Calculated properties

Compound & Space group & Method & Hull distance [meV atom⁻¹] & Atomisation energy per atom [eV per atom] & Mass density [g cm⁻³] \\
\hline
Sr6CeO8 & Fm-3m & r²SCAN & 37 & 5.60 & 4.85 \\